Simulation summary

| formula | space group | case | theory | remark | isotropic hyperfine parameter a for zirconium-91 [MHz] |
|---|---|---|---|---|---|
| m-zirconium dioxide | - | defect pair of O-site Cl and Zr-site Nb (ClO–NbZr), charge -1, spin 1/2, on the O site with 3 Zr at a mean 2.09 Å, about C1 symmetry, nucleus: Zr with 7 O at 2.11 to 2.31 Å, 3.02 Å from the atom with the most spin | HSE06 hybrid DFT | hardly checked against measurements for such a metal; the isotropic part is numerically unsure by about 3 MHz; the isotropic part lacks core polarization | -6.99 |
| HfZrO4 | Pc | Y on Zr's site next to a vacancy of O, polar orthorhombic phase, Hf and Zr in alternate (001) planes, charge +2, spin 1/2, on the O site with 1 Hf and 2 Zr at a mean 2.11 Å, about C1 symmetry, nucleus: Zr with 7 O at 2.02 to 2.27 Å, 3.07 Å from the atom with the most spin | HSE06 hybrid DFT | the isotropic part is numerically unsure by about 3 MHz; the isotropic part lacks core polarization | 3.83 |